DFT results

Crystal & Space group & System & Method & Remark & Formation energy E$_f$ [eV] \\
\hline
C$_2$HfW$_2$ & No. 166 & neutral tungsten interstitial, 35-atom simulation cell, with respect to the elemental phases & MS2 & doubtful: it includes the strain energy of another functional's geometry & 5.89 \\
ordered Ga$_{0.875}$Al$_{0.125}$As$_{0.125}$Sb$_{0.875}$ & No. 160 & neutral aluminum-on-gallium antisite defect (site 2 of 7), 48-atom simulation cell, with respect to the elemental phases & DFT (LDA) & doubtful: it includes the strain energy of another functional's geometry & -0.08 \\
MgPt3 & Cmmm & neutral Mg-on-Pt antisite (next to 4 Mg and 8 Pt), 32-atom cell, Pt-rich & DFT-HSE06 & doubtful: it includes the strain energy of another functional's geometry & 1.80 \\
Cd3SnS4 & P4/mmm & neutral Cd vacancy (site 2 of 2), 32-atom cell, from the pure elements & OFR2 & doubtful: it includes the strain energy of another functional's geometry & 1.47 \\
Al$_4$B$_3$GaN$_8$ & No. 8 & neutral vacancy on the aluminum sublattice (site 4 of 4), 32-atom simulation cell, with respect to the elemental phases & PET-OMat-S (machine-learned potential) & - & 8.28 \\
RbLi2F3 & I4/mmm & neutral F vacancy (4-fold site), 30-atom cell, from the pure elements & mBEEF & doubtful: it includes the strain energy of another functional's geometry & 7.18 \\
ordered PtS$_{0.2}$Se$_{1.6}$Te$_{0.2}$ & No. 156 & neutral vacancy on the selenium sublattice (site 8 of 8), 45-atom simulation cell, with respect to the elemental phases & rVV10 & - & 1.41 \\
MgZnAl & P31m & neutral Al-on-Zn antisite (next to 3 Al and 6 Mg), 27-atom cell, from the pure elements & LAK & doubtful: it includes the strain energy of another functional's geometry & 0.24 \\
MoSTe & No. 187 & neutral vacancy on the sulfur sublattice, 54-atom simulation cell, with respect to the elemental phases & r2SCAN+rVV10 & - & 3.63 \\
BiGa$_3$Pt$_4$Sr$_2$ & No. 21 & neutral vacancy on the gallium sublattice (4-fold site), 30-atom simulation cell, with respect to the elemental phases & SevenNet-l3i5 (machine-learned potential) & - & 0.33 \\
Ti2WCo9 & R3m & neutral Ti-on-Co antisite (site 2 of 3), 36-atom cell, from the pure elements & PET-OMat-S (machine-learned potential) & - & 0.14 \\
GaSbTa$_6$ & No. 200 & neutral vacancy on the gallium sublattice, 32-atom simulation cell, with respect to the elemental phases & DFT-r2SCAN & - & 4.70 \\